H/Si(001)-(2×1) with unrebonded SB-type steps, reaction Si3H8(g) + H* → SiH3* + Si2H6(g) (exchange with a surface group; the molecule's Si atom gives one of its own H atoms to the leaving group, and takes the surface's) at a surface Si atom at a step's edge, A = 4.73 nm² per surface cell; transition-state theory on rev-vdW-DF2//r2SCAN+rVV10 (remark: not checked against measurements); lg(k/s⁻¹), adsorbed state → TS, at 800 °C 5.5; lg(k/s⁻¹), adsorbed state → TS, at 1000 °C 6.6
α-cristobalite SiO2(101) with 4.9 single silanols per nm², reaction O-GaMe2* + O3 → O-GaMe(CH2-OOOH)* (oxidant's insertion; following O-H* + GaMe3 → O-GaMe2* + CH4; the grafted Ga is bonded to one O and one OH of the surface), 1.63 nm² cell; transition-state theory on rev-vdW-DF2//r2SCAN+rVV10 (remark: not checked against measurements; an electron probably moves on adsorption; one determinant describes ozone poorly; the surface has already gained unpaired spins); lg(k/s⁻¹), adsorbed state → TS, at 100 °C 3.1; lg(k/s⁻¹), adsorbed state → TS, at 200 °C 4.9; lg(k/s⁻¹), adsorbed state → TS, at 300 °C 6.1; lg(k/s⁻¹), adsorbed state → TS, at 400 °C 7.0
Si(001)-(2×1):H surface, apart from the reacting sites, reaction Si3H8(g) → SiH(SiH3)2* + H* (dissociative adsorption; SiH(SiH3)2 goes to the Ge atom and H to the Si atom) at the two atoms of one dimer (bare Si and bare Ge), A = 2.36 nm² per surface cell; transition-state theory on rev-vdW-DF2//r2SCAN+rVV10 (remark: r2SCAN+rVV10 missed its lab check on barriers); lg(k/s⁻¹), adsorbed state → TS, at 800 °C 10.9; lg(k/s⁻¹), adsorbed state → TS, at 1000 °C 11.1